Within r2SCAN meta-GGA, BiAlF6 (R-3, #148) is found to have a volume of 13.8 Å³ per atom. Ga6N2P3As (P3m1, #156) (+3% (0001) biaxial strain) was studied in PBEsol+D3(BJ), where its volume equals 18.2 Å³ per atom. Within HISS, LaAgTe2 (P212121, #19) is found to have a volume of 33.3 Å³ per atom. NbP4 (C2/c) was studied in PET-MAD-S 1.6 (machine-learned potential), where its volume equals 17.5 Å³ per atom. NaYRuH6 (F-43m, #216) was studied in GGA-PBEsol, where its volume equals 9.3 Å³ per atom. Within DFT-LDA, SnCl3Br (Pmn21, #31) (under 1.5 GPa pressure) is found to have a volume of 26.3 Å³ per atom. Within TM, In3TePS (P3m1, #156) is found to have a volume of 23.4 Å³ per atom. Within vdW-DF, In3GaP2As2 (P3m1, #156) is found to have a volume of 28.4 Å³ per atom. HgZnTe2 (P3m1, #156) was studied in vdW-DF3-opt1, where its volume equals 31.7 Å³ per atom. GaB2NAs2 (P3m1, #156) (under 3 GPa pressure) was studied in r2SCAN meta-GGA, where its volume equals 12.9 Å³ per atom. Within r²SCAN+rVV10, Cs2SrMnBr6 (P-3m1, #164) is found to have a volume of 36.3 Å³ per atom. VTaGe4 (C2/m, #12) (under 10 GPa pressure) was studied in r²SCAN+SOC, where its volume equals 14.5 Å³ per atom.